- Y-Ru-Ag compound Y₅RuAg₄ (P4/mmm): HSE12s density of states within about 0.2 eV of the Fermi level 0.521 states/eV per atom